monoclinic hafnium(IV) oxide (P21/c, monoclinic), Sr-on-Hf substitution (Sr_Hf), charge -1, spin 1/2, about C1 symmetry, nucleus: Hf with 7 O at 2.03 to 2.28 Å, 3.89 Å from the atom with the most spin; PBEsol on HSE06 geometries (remark: this charge is never the stable one; the isotropic part lacks core polarization); isotropic hyperfine coupling constant of ¹⁷⁷Hf: 3.38 MHz; dipolar ¹⁷⁷Hf hyperfine coupling constant T (A∥ = a_iso + 2T): 3.83 MHz